- SnGa₅ (No. 65): r2SCAN optical dielectric constant (real part, 633 nm) -54, imaginary permittivity ε″ at 633 nm 29
- Au₂PtMg₆ (No. 189): r2SCAN optical dielectric constant (real part, 633 nm) -19, imaginary permittivity ε″ at 633 nm 17
- Ru (No. 194): r2SCAN optical dielectric constant (real part, 633 nm) -23, imaginary permittivity ε″ at 633 nm 48
- Nb₂Ta₃Ti₂ (No. 12): r2SCAN optical dielectric constant (real part, 633 nm) -4.7, imaginary permittivity ε″ at 633 nm 11
- AgPtBa₃ (No. 65): r2SCAN optical dielectric constant (real part, 633 nm) -3.2, imaginary permittivity ε″ at 633 nm 6.1
- Nb₄PdS₈ (No. 194): r2SCAN optical dielectric constant (real part, 633 nm) 10, imaginary permittivity ε″ at 633 nm 4.2
- Zn₆Ti (No. 166): r2SCAN optical dielectric constant (real part, 633 nm) 2.9, imaginary permittivity ε″ at 633 nm 15
- NiMg₂Ca (No. 63): r2SCAN optical dielectric constant (real part, 633 nm) -10, imaginary permittivity ε″ at 633 nm 15